{"compound": "NbNi9Cu2", "space_group": "P4/mmm, No. 123", "method": "DFT-r2SCAN", "electric field gradient (EFG) Vzz at niobium nuclei [×10²¹ V/m²]": -0.12, "electric field gradient asymmetry η at the niobium nucleus": 0.00, "Nb quadrupolar coupling constant CQ (absolute value) [MHz]": 0.935, "highest ν_NQR(Nb) [MHz]": 0.156, "electric field gradient (EFG) Vzz at copper nuclei [×10²¹ V/m²]": 0.23, "electric field gradient asymmetry η at the copper nucleus": 0.00}
{"compound": "Y4NiCr3O12", "space_group": "P-1, No. 2", "method": "r²SCAN+U", "μ_Ni [μ_B]": 1.65}
{"compound": "CsSb2", "space_group": "C2/m, No. 12", "method": "r²SCAN+rVV10", "average Bader volume per Cs atom [Å³]": 40.0, "average Bader volume per Sb atom [Å³]": 39.5}
{"compound": "Tl2Co3F8", "space_group": "C2/m, No. 12", "method": "r²SCAN+U+rVV10", "width of the fully spin-polarized energy window below the VBM [eV]": 0.65, "energy of the other spin channel's band edge above the conduction band minimum [eV]": 0.15}
{"compound": "VRh6Ge", "space_group": "P4/mmm, No. 123", "method": "DFT-r2SCAN", "per-atom electron population of the occupied V(3d) states": 3.7, "normalized first moment of the occupied V 3d projected density of states about EF [eV]": -2.38, "per-atom electron population of the occupied Rh(4d) states": 8.2, "normalized first moment of the occupied Rh 4d projected density of states about EF [eV]": -3.00, "per-atom electron population of the occupied Ge(4s) states": 1.4, "normalized first moment of the occupied Ge 4s projected density of states about EF [eV]": -9.31}
{"compound": "Sr2Mg3Ag2", "space_group": "C2/m, No. 12", "method": "DFT-r2SCAN", "400–700 nm absorption cross section per volume of a sphere in water in the small-particle limit [μm²/μm³]": 27, "700–1350 nm absorption cross section per volume of a sphere in water in the small-particle limit [μm²/μm³]": 4.8}
{"compound": "RaY2NiO5", "space_group": "Immm, No. 71", "method": "r²SCAN+U", "magnitude of the spin contribution to the nickel magnetic moment in the presence of SOC [μ_B]": 1.61}
{"compound": "Mg2Pd6Ag", "space_group": "P42/mnm", "method": "DFT-r2SCAN", "volume per atom [Å^3/atom]": 15.4}
{"compound": "Ni4Rh3Ir2", "space_group": "C2/m, No. 12", "method": "DFT-r2SCAN", "average partial charge on nickel by Bader partitioning [e]": 0.21, "average partial charge on rhodium by Bader partitioning [e]": -0.12, "average partial charge on iridium by Bader partitioning [e]": -0.24}
{"compound": "ZrNi2Ga5", "space_group": "I4/mmm, No. 139", "method": "DFT-r2SCAN", "color coordinate L*": 79, "CIELAB red-green coordinate a*": 2, "CIE b*": 2, "C*ab": 3}
{"compound": "Ni3Mo2O8(TeO3)", "space_group": "C2/m, No. 12", "method": "r²SCAN+U", "largest sphere-integrated spin magnetic moment [μ_B]": 1.70, "total energy of the lowest non-AM ordering minus that of the lowest AM ordering [meV per magnetic atom]": -2.3}
{"compound": "Rb3AgMg2Cl8", "space_group": "P-3m1, No. 164", "method": "r²SCAN+rVV10", "minimum magnesium–chlorine bond distance d_min [angstrom]": 2.27, "minimum silver–chlorine bond distance d_min [angstrom]": 2.70, "minimum rubidium–chlorine bond distance d_min [angstrom]": 3.10}